{"formula": "methylated amorphous SiO2 as a model for SiOCH, with 2.8 Si–CH3 nm⁻² and 1.4 OH nm⁻²", "case": "RuO4 adsorbed on a full inhibitor layer of acetic acid (bound by AcOH + OH* → C2H3O2* + H2O; 0.7 per nm²), 1.45 nm² surface unit cell", "xc": "transition-state theory on optB88-vdW//r2SCAN+rVV10", "remark": "not checked against measurements; one patch of a glass that a learned potential made; the slab may have a lower form; with estimated vibrations", "Arrhenius activation energy of molecular desorption (250 °C) [eV]": 0.59, "log10 of the rate constant of molecular desorption in s⁻¹ (150 °C)": 8.4, "log10 of the rate constant of molecular desorption in s⁻¹ (250 °C)": 9.8, "log10 of the rate constant of molecular desorption in s⁻¹ (350 °C)": 10.6}